Calculated properties

TaCl5 adsorbed on hydroxylated wurtzite ZnO(0001), with 5.6 bridging OH per nm², coverage 0.92 per nm², intact by r2SCAN+rVV10 (remark: the slab has an unscreened polarization field; at best metastable, as a reacted form is lower in r2SCAN+rVV10; a bond of the surface opens) → d_min(Cl_ads-Zn_surf) 2.35 Å, d_min(Ta_ads-O_surf) 1.81 Å, largest adsorption-induced change in Ta-Cl bond length 0.278 Å